Computed values

Ba3LuRuIrO9 (P63mc); r2SCAN meta-GGA; electrons per atom (filled shells, Ru 4d): 5.6; band centre from the valence band top (filled shells, Ru 4d): -4.86 eV; electrons per atom (filled shells, Ir 5d): 6.6; band centre from the valence band top (filled shells, Ir 5d): -3.86 eV; electrons per atom (filled shells, O 2p): 5.0; band centre from the valence band top (filled shells, O 2p): -3.61 eV
MgGa4O7 (C2/c); r2SCAN meta-GGA; gap slope with pressure: 37.9 meV/GPa; calculated gap slope with log volume: -4.76 eV; calculated least direct gap slope with log volume: -4.76 eV; hydrostatic bulk modulus: 126 GPa
K2Zn3AlF12 (R-3m); r2SCAN meta-GGA; volume: 14.4 Å³/atom
Y2SiO4Se (Pbcm); r2SCAN meta-GGA; electron density of states mass: 2.4 m_e; effective density of conduction states at 300 K: 9.1e+19 per cm³; distance to the next conduction band: 0.03 eV; hole mass: 0.97 m_e; hole density of states mass: 4.3 m_e; effective density of valence states at 300 K: 2.2e+20 per cm³